DFT results

As3 Mn1 S6 Tl1 in P31c, No. 159 by r²SCAN (remark: without LO-TO splitting) => highest-frequency Γ mode without LO–TO splitting 392 cm-1
LiCaAs (lithium calcium arsenide) in Pnma, No. 62, at 600 K by r²SCAN => κ$_L$ ∥ a (within one 100 nm grain) 2.2 W/m-K, phonon thermal conductivity in the b direction inside one 100 nm grain 2.5 W/m-K, c-axis lattice thermal conductivity of a single 100 nm grain 1.7 W/m-K
AgIrF$_7$ (silver iridium fluoride) in Pnma, No. 62 by PBEsol+U => ion-clamped dielectric constant 6.99, phonon contribution to the static permittivity 3.37, refractive index 2.64, birefringence 1.374, below-bandgap Fresnel reflectance 0.204, α$_{el}$ 23.3 Å³ per formula unit
MgGa$_2$TiO$_6$ (magnesium gallium titanium oxide) in R3, No. 146 by r²SCAN (remark: signs depend on the cell's orientation) => r$_{33}$ -4.58 pm/V, r$_{11}$ -3.69 pm/V, r$_{13}$ -0.98 pm/V, r$_{22}$ 0.60 pm/V, r$_{51}$ -0.37 pm/V, r$_{41}$ -0.27 pm/V